Formula & Symmetry & Theory & Result \\
\hline
PbSbTe₂ & R3̄m & r²SCAN, from the optical spectrum & intraband plasma energy ħω_p 6.72 eV \\
LaYIO₆Cl & P2/c & r²SCAN & formation energy per atom -2.15 eV atom⁻¹ \\